* amorphous SiO2 with 4.1 OH per nm², reaction O-H* + Ru(tmm)(CO)3 → O-Ru(CO)3(tmm·H)* (Ru(tmm)(CO)3 = tricarbonyl(trimethylenemethane)ruthenium) at a full inhibitor layer of butanoic acid (bound by nPrCOOH + OH* → C4H7O2* + H2O; 3.4 per nm²), less one molecule per cell,, 1.45 nm² cell: r2SCAN+rVV10 (remark: an unconfirmed saddle; one patch of a glass that a learned potential made; the slab has a lower form) reacting H-C distance at the transition state 1.23 Å, reacting Ru-O distance at the transition state 3.20 Å, reacting O-H distance at the transition state 1.60 Å, reacting Ru-C distance at the transition state 2.42 Å